Simulation summary

When Zr6Hf2ON (Fm-3m) is calculated with MACE-MPA-0 (machine-learned potential), the bulk modulus B0 is 119 GPa. When CuHf3C (Cmcm) is calculated with PET-OMAD-S (machine-learned potential), the bulk modulus B0 is 138 GPa. We ran DFT-PBEsol on Fe2Ca2Ge2N (C2/m) and found that its bulk modulus B0 is 89 GPa. When ordered Mg0.5Cd0.5S (Cm) is calculated with DFT-r2SCAN, the bulk modulus B0 is 61 GPa.